First-principles data

crystal  symmetry  case  theory  computed band gap [eV]
CsGaIn₅Pt₃  #164  -  HSE06  0.00
B₃O₈Tc  #19  -  HSE06  3.93
F₂₄In₃Li₂NaRh₄  #148  -  r2SCAN  1.68
HgO₃Ti  #12  -  r2SCAN  2.26
Ga₃Ni₂Pt  #164  without spin polarization  r2SCAN  0.00
CaGaInO₄  #91  -  r2SCAN  2.71
Cu₂Li₂Pt₃  #72  -  r2SCAN  0.00
CO₃₂Sc₇V₇Zr  #8  -  HSE06  3.77
Cd₂F₂H₄InO₆Tl  #1  -  HSE06+D3  2.82
KNbO₂  #187  -  HSE06  1.81
MoO₉TiV₄  #2  -  HSE06  1.56
GdGe₃₀LiSe₈Te₂₄  #8  -  HSE06  0.76